At the r²SCAN level, CaLa₄Ir in P2₁/m, no. 11 shows a nearest neighbours (La–Ir) of 2.86 Å and a nearest neighbours (Ca–La) of 3.60 Å.